{"compound": "a-InGaO (In:Ga = 2:1)", "system": "O atom (bonded to 4 In; 3.12 Å from the defect) at interstitial H (charge +1; as a hydroxyl; nearest metals In at 2.6 Å, In at 2.6 Å, In at 2.8 Å, Ga at 2.8 Å and Ga at 3.0 Å)", "method": "LAK on r2SCAN geometries", "remark": "such values missed their lab check; a learned potential made the glass", "C_Q(¹⁷O) [MHz]": -1.97}
{"compound": "amorphous indium gallium zinc oxide with an atomic ratio of In:Ga:Zn = 2:1:3", "system": "O atom (bonded to 3 In and 1 Zn; 2.91 Å from the defect) at an O vacancy holding one H (charge +1; as H on metal; the missing O was bonded to 3 In; nearest metals In at 2.1 Å, In at 2.2 Å, In at 2.6 Å, Ga at 2.7 Å and Ga at 3.2 Å)", "method": "LAK on r2SCAN geometries", "remark": "such values missed their lab check; a learned potential made the glass", "C_Q(¹⁷O) [MHz]": 2.18}
{"compound": "a-InZnO (In:Zn = 2:1)", "system": "O atom (bonded to 3 In and 1 Zn; 3.38 Å from the defect) at interstitial H (charge +1; as a hydroxyl; nearest metals Zn at 2.5 Å, In at 2.6 Å, In at 2.7 Å, In at 3.1 Å and Zn at 3.1 Å)", "method": "r2SCAN meta-GGA", "remark": "such values missed their lab check; a learned potential made the glass; includes a lasting rearrangement of the glass", "C_Q(¹⁷O) [MHz]": 2.76, "asymmetry parameter η of the electric field gradient tensor": 0.85}
{"compound": "amorphous In-Ga-Zn oxide (In:Ga:Zn = 1:3:6)", "system": "O atom (bonded to 1 In, 1 Ga and 1 Zn; 3.47 Å from the defect) at an O vacancy (charge +2; the missing O was bonded to 1 In and 3 Zn; nearest metals Zn at 2.2 Å, Zn at 2.2 Å, Zn at 2.3 Å, In at 2.4 Å and Zn at 3.0 Å)", "method": "HSE06 on r2SCAN geometries", "remark": "such values missed their lab check; a learned potential made the glass; includes a lasting rearrangement of the glass", "C_Q(¹⁷O) [MHz]": 3.04}
{"compound": "a-GaZnO (Ga:Zn = 1:2)", "system": "O atom (bonded to 1 Ga and 3 Zn; to 1 Ga and 2 Zn without the defect; 2.96 Å from the defect) at interstitial H (charge -1; as H on metal; nearest metals Zn at 1.6 Å, Zn at 1.7 Å, Zn at 2.9 Å, Zn at 3.1 Å and Ga at 3.2 Å)", "method": "LAK on r2SCAN geometries", "remark": "such values missed their lab check; a learned potential made the glass; usually not the lowest form at this charge", "C_Q(¹⁷O) [MHz]": -3.65}
{"compound": "InGaZnO₄ (amorphous, low density, 4.75 g/cm³)", "system": "O atom (bonded to 2 In and 1 Ga; 2.55 Å from the defect) at an O vacancy holding one H (charge -1; as H on metal; the missing O was bonded to 3 In; nearest metals In at 1.7 Å, In at 1.7 Å, In at 2.2 Å, Zn at 3.1 Å and Zn at 3.3 Å)", "method": "r2SCAN meta-GGA", "remark": "such values missed their lab check; a learned potential made the glass; it may ionize in a larger cell; metals trap two of the electrons, and in HSE06 such forms are almost never as stable as charge +1", "C_Q(¹⁷O) [MHz]": 4.07, "asymmetry parameter η of the electric field gradient tensor": 0.27}
{"compound": "a-InGaO (In:Ga = 1:2)", "system": "O atom (bonded to 1 In and 2 Ga; 3.34 Å from the defect) at an O vacancy (charge 0; the missing O was bonded to 3 Ga; nearest metals Ga at 1.5 Å, Ga at 1.6 Å, Ga at 2.6 Å, In at 3.1 Å and Ga at 3.4 Å)", "method": "r2SCAN meta-GGA", "remark": "such values missed their lab check; a learned potential made the glass", "C_Q(¹⁷O) [MHz]": 5.41, "asymmetry parameter η of the electric field gradient tensor": 0.40}
{"compound": "a-InGaO (In:Ga = 1:1)", "system": "O atom (bonded to 1 In and 2 Ga; 2.75 Å from the defect) at an O vacancy holding one H (charge +1; as H on metal; the missing O was bonded to 2 In and 1 Ga; nearest metals Ga at 1.7 Å, In at 2.2 Å, In at 2.3 Å, In at 3.6 Å and In at 3.7 Å)", "method": "r2SCAN meta-GGA", "remark": "such values missed their lab check; a learned potential made the glass", "C_Q(¹⁷O) [MHz]": 6.01, "asymmetry parameter η of the electric field gradient tensor": 0.15}